DFT results

free-standing θ-Al2O3(001) slab (C2/m) with 6 cation layers, indexed using lattice parameters 11.8, 2.9 and 5.6 Å, 2×1 simulation cell, 2 HCl per 34 Å² added to each of the two surfaces
functional: r2SCAN+rVV10
remark: not checked against measurements
mean Cl–cation distance for Cl atoms bonded to 1 cation at the surface: 2.12 Å
Bader charge averaged over surface Cl atoms with 1 cation–Cl bond: -0.79 e
average bond length d_avg of surface O coordinated to 3 metal atoms: 1.78 Å
average Bader charge on surface O atoms bonded to 3 cations: -1.66 e
average bond length d_avg of surface O coordinated to 4 metal atoms: 1.93 Å
average Bader charge on surface O atoms bonded to 4 cations: -1.68 e

M-phase (P21/c) HfO2 (-101) film with 8 layers of metal ions and vacuum on both sides, HCl coverage of 3 per 35 Å² on each side
functional: r2SCAN+rVV10
remark: not checked against measurements
mean Cl–cation distance for Cl atoms bonded to 1 cation at the surface: 2.46 Å
Bader charge averaged over surface Cl atoms with 1 cation–Cl bond: -0.68 e
average bond length d_avg of surface Cl coordinated to 2 metal atoms: 2.61 Å
average Bader charge on surface Cl atoms bonded to 2 cations: -0.69 e
mean net charge (Bader) on surface ClH with no bonded cation neighbours: -0.02 e
average bond length d_avg of surface O coordinated to 3 metal atoms: 2.08 Å

M-phase (P21/c) ZrO2 (111) film with 5 layers of metal ions and vacuum on both sides, per face and per 49 Å² cell: 1 O exchanged, each for 2 Cl
functional: r2SCAN+rVV10
remark: not checked against measurements
mean bond length of Cl bound to 1 cation (at the face with the lower vacuum level): 2.47 Å
mean Bader charge of Cl bound to 1 cation (at the face with the lower vacuum level): -0.68 e
average M–Cl_2c bond length at the lower-vacuum-level surface: 2.62 Å
mean Bader partial charge of Cl with cation coordination number 2 at the lower-vacuum-level termination: -0.68 e
average M–O_2c bond length at the lower-vacuum-level surface: 1.98 Å
mean Bader partial charge of O with cation coordination number 2 at the lower-vacuum-level termination: -1.24 e